r²SCAN predicts that Al in place of Mo at the MoSi₂(110) (tetragonal) / TiN(111) (Ti-terminated) coincidence interface (one solute atom per 0.71 nm², matched at 4:9 surface cells, rotated by 0.1°, TiN strained by 0.9% and 0.6%) (remark: not checked against measurements; an idealized interface, with no sites tried inside the TiN; the conductor would break within itself first) has an E_seg,FS (substitutional site in bulk MoSi₂, solute on the MoSi₂ fracture surface, negative if favourable) of -3.50 eV.